{"formula": "Ta2RuFe3(10-10) surface", "sg": "P63/mmc, No. 194", "case": "film thickness 4.1 Å", "xc": "PBEsol", "theoretical electronic band gap [eV]": 0.00}
{"formula": "Pd4AuSn(100) surface", "sg": "C2/m, No. 12", "case": "film thickness 4.2 Å", "xc": "r²SCAN", "theoretical electronic band gap [eV]": 0.00}
{"formula": "RhCuAl2", "sg": "Cmme, No. 67", "xc": "TM", "theoretical electronic band gap [eV]": 0.00}
{"formula": "HfTa6Mo2(001) surface", "sg": "C2/m, No. 12", "case": "film thickness 9.4 Å", "xc": "r2SCAN+SOC", "theoretical electronic band gap [eV]": 0.00}
{"formula": "ZrNiCuAl", "sg": "F-43m", "xc": "HSE12s", "theoretical electronic band gap [eV]": 0.00}
{"formula": "CaMgP2Te3Se3", "sg": "P1, No. 1", "xc": "HSE06+D3", "theoretical electronic band gap [eV]": 2.28}
{"formula": "Y3Co2", "case": "(0001) thin film, approximately 12 Å thick, with La on the outermost Y sites", "xc": "HSE06", "theoretical electronic band gap [eV]": 0.00}
{"formula": "Cr", "sg": "Pm-3n", "case": "(111) surface, 4.2 Å film", "xc": "r²SCAN", "remark": "doubtful", "theoretical electronic band gap [eV]": 0.00, "experiment": "bulk Cr (bcc, Im-3m): band gap = 0 eV (a metal, no gap)"}